With RPBE, we obtain for a (121)-oriented surface of Co4Ni16OsPt19 (No. 87) (remark: on the Co2Ni8OsPt9 side of (121), next to Ni, Os and Pt) a barrier to splitting gaseous N2 in RPBE of 1.74 eV, a barrier to splitting adsorbed N2 in RPBE of 2.27 eV, a transition-state energy for splitting N2 in RPBE of 1.74 eV and an energy of N2's fragments side by side in RPBE of 0.33 eV.
Calculations on the (10-12) surface of Sc2Co3Si (P63/mmc) with RPBE (remark: on (10−12), next to Co and Sc) yield a barrier to splitting gaseous N2 in RPBE of 0.01 eV and an energy of N2's fragments side by side in RPBE of -1.02 eV.